Computed values

Ta(NMe2)5 adsorbed on bare α-quartz SiO2(0001), closed by siloxane bridges, coverage 0.70 per nm², intact by r2SCAN+rVV10 -> shortest nonbonded distance from adsorbate H to surface O 2.57 Å, largest change in Ta-N bond length on adsorption -0.062 Å
oxidative addition reaction PtCl2(CO) + HI → PtHCl2I(CO) in the gas phase by PBE0-D3(BJ)//ωB97X-D3(BJ) (remark: the same calculation in ωB97M-V missed its lab check on activation energies; the saddle lies below the product) -> activation enthalpy at 298 K (from separated reactants, singlet path) -42.1 kJ/mol
hydrogenated amorphous silicon carbide (SiC:H) with 42% H (modelled as Si40C44H60), one N2 molecule, at one cell's bottleneck, in a ring of 9 Si and 9 C atoms, centred 1.45 Å from the nearest atom of the undisturbed glass, closest contact N to H 1.95 Å by PBE0-D3(BJ) on r2SCAN+rVV10 geometries (remark: not checked against measurements; the glass is a bond-switching model) -> barrier to permeation (highest point of the easiest path through the glass, relative to the free gas) 1.97 eV, barrier to diffusion (highest point of the easiest path through the glass, relative to the lowest site) 1.94 eV
TS1 structure for attack of H3PO4 on Si(OH)3-N(CH3)2 (a molecular model of SiCN) leading to Si–N cleavage in water, 3 further explicit waters, etchant at 1 mol/L, associative path; at this point: Si-O forms by B3LYP-D4/C-PCM -> Si-N distance (bond to the leaving group) 1.858 Å, magnitude of the imaginary frequency 37 cm-1, Si-O distance (forming bond) 2.737 Å, angle between the forming bond and the bond to the leaving group 170 degrees
amorphous indium gallium zinc oxide with an atomic ratio of In:Ga:Zn = 3:1:1, O atom (neighbours Ga at 1.88 Å (which has 4 O), In at 2.10 Å (4 O), In at 2.12 Å (5 O); 2.56 Å from the defect) at an O vacancy (charge +2; the missing O was bonded to 3 In; nearest metals In at 2.6 Å, In at 2.6 Å, In at 2.7 Å, In at 3.1 Å and In at 3.5 Å) by LAK with a full core hole on r2SCAN geometries (remark: such values missed their lab check; a learned potential made the glass) -> shift of the onset of the O K-edge absorption (relative to the same atom without the defect) -0.24 eV, shift of the centroid of the O K-edge absorption (relative to the same atom without the defect) -0.24 eV
amorphous HfO2 with 6.7×10¹⁴ OH/cm², benzaldehyde adsorbed, simulation cell cross-section 1.19 nm² by transition-state theory on ωB97M-V//r2SCAN+rVV10 (remark: not checked against measurements; one patch of a glass that a learned potential made) -> Arrhenius activation energy of molecular desorption (250 °C) 1.35 eV, log10 of the rate constant of molecular desorption in s⁻¹ (150 °C) 1.9, log10 of the rate constant of molecular desorption in s⁻¹ (250 °C) 5.0, log10 of the rate constant of molecular desorption in s⁻¹ (350 °C) 7.1, log10 of the rate constant of molecular desorption in s⁻¹ (450 °C) 8.6
hafnon (HfSiO4), (v_O + v_Si) complex, lowest formation energy configuration for each q by DD-r2SCAN (remark: the supercell may bias an open shell's anisotropy; not checked against measurements) -> slope of the formation energy with tensile biaxial strain in the (001) plane (charge -3, Fermi level at the valence band top) -89 meV/%, slope of the formation energy with tensile strain under uniaxial stress along [100] (charge -3, Fermi level at the valence band top, minimum over orientations) -43 meV/%, slope of the formation energy with tensile strain under uniaxial stress along [100] (charge -3, Fermi level at the valence band top, maximum over orientations) -41 meV/%
reaction Ir(MeCp)(chd)* + O* → Ir(cyclo[C(CH2)CHCHCHCH])(chd)* + OH* on Ir(211), chd: 1,3-cyclohexadiene by optB88-vdW//rev-vdW-DF2 (remark: this method puts whole depositions too far uphill; a pose with a barely broken bond is lower) -> reaction energy (each species adsorbed separately) -0.74 eV
isolated Fe atom on a single WSe2 layer, adsorbed without reacting with the surface by r2SCAN+rVV10 (remark: this method missed its lab check) -> binding energy against the free atom (positive if bound) 1.28 eV
NCO⁻ formation from gaseous SiF2(NCO) by electron-induced ion-pair dissociation, leaving SiF2⁺ by B2GP-PLYP-D3(BJ)//ωB97X-D3(BJ) (remark: not checked against measurements) -> thermochemical threshold energy at 0 K 10.17 eV
gaseous ReO(NMe2), name: (dimethylamido)oxorhenium by PBE0-D3(BJ)//ωB97X-D3(BJ) (remark: the singlet is spin-contaminated, so the true gap is probably about twice this) -> electronic energy of the singlet relative to the triplet 0.28 eV
SiBrCH3/Mo3Si(110) (Si-terminated) by r2SCAN+rVV10//rev-vdW-DF2 (remark: the same calculation in rev-vdW-DF2 missed its lab check; some starts fell apart, so it may be short-lived) -> formation energy (against CH4(g), SiH4(g), HBr(g) and H2(g)) -1.69 eV